{"formula": "ordered PtGe₀.₅Si₀.₅", "sg": "Pmc2₁, orthorhombic", "case": "-1% biaxial strain in the (001) plane", "xc": "GGA-PBE", "longest Pt–X distance (X = first-shell neighbor) [Å]": 3.016, "out-of-plane strain normal to (001) [%]": 1.144}
{"formula": "Pt₃Sc₂Si₂", "sg": "Pbam, orthorhombic", "case": "+1.5% biaxial strain in the (010) plane", "xc": "GGA-PBE", "longest Pt–X distance (X = first-shell neighbor) [Å]": 2.552, "out-of-plane strain normal to (010) [%]": -0.994}
{"formula": "PdPtSi₂", "sg": "Pmn2₁, orthorhombic", "case": "-1.6% biaxial strain in the (001) plane", "xc": "DFT-LDA", "longest Pt–X distance (X = first-shell neighbor) [Å]": 2.887, "out-of-plane strain normal to (001) [%]": 1.669}
{"formula": "AgPt₃", "sg": "Cmmm, orthorhombic", "case": "-1.5% uniaxial strain along [001]", "xc": "GGA-PBEsol", "longest Pt–X distance (X = first-shell neighbor) [Å]": 2.797, "mean lateral strain ε_lat [%]": 0.479}
{"formula": "PtPdNi2Ge4", "sg": "Pm", "case": "+1% biaxial strain in the (001) plane", "xc": "r²SCAN", "longest Pt–X distance (X = first-shell neighbor) [Å]": 2.923, "out-of-plane strain normal to (001) [%]": -1.071}
{"formula": "Al₃Pt₅", "sg": "Pbam, orthorhombic", "xc": "GGA-PBEsol", "longest Pt–X distance (X = first-shell neighbor) [Å]": 3.241}
{"formula": "IrPtReV", "sg": "Pmm2, orthorhombic", "case": "-4.5% biaxial strain in the (001) plane", "xc": "GGA-PBE", "longest Pt–X distance (X = first-shell neighbor) [Å]": 2.863, "out-of-plane strain normal to (001) [%]": 3.497}
{"formula": "HfPtSi₂", "sg": "Pmn2₁, orthorhombic", "xc": "GGA-PBE", "longest Pt–X distance (X = first-shell neighbor) [Å]": 2.662}